When Nb on Te's site in alpha-TeO2 (P41212) (with the pure elements as reservoirs) is calculated with HSE06 (remark: a hybrid suits this metal reservoir poorly; not checked against measurements), the defect formation energy at mid-gap is -4.87 eV, the q minimizing the formation energy E_f(q) at EF = Eg/2 above the VBM is 1 e, the formation energy (charge +1, Fermi level at VBM) is -6.98 eV and the formation energy (charge -1, Fermi level at VBM) is -1.78 eV.
When substitutional hafnium on the zinc site in ZnInGaO4 (R3m, #160) (μi = μi(pure element) for every species) is calculated with r²SCAN with HSE06 band edges (remark: not checked against measurements), the defect formation energy at mid-gap is -6.73 eV and the q minimizing the formation energy E_f(q) at EF = Eg/2 above the VBM is 2 e.
We ran r²SCAN with HSE06 band edges on substitutional phosphorus on the strontium site in cubic SrTiO3 (μi = μi(pure element) for every species) (remark: not checked against measurements) and found that its defect formation energy at mid-gap is 2.44 eV and its q minimizing the formation energy E_f(q) at EF = Eg/2 above the VBM is 3 e.
We ran HSE06 on substitutional zirconium on the tantalum site in B-Ta2O5 (μi = μi(pure element) for every species) (remark: a hybrid suits this metal reservoir poorly; not checked against measurements) and found that its defect formation energy at mid-gap is -0.29 eV, its q minimizing the formation energy E_f(q) at EF = Eg/2 above the VBM is -1 e, its formation energy (charge +1, Fermi level at VBM) is 0.17 eV and its formation energy (charge -1, Fermi level at VBM) is 2.09 eV.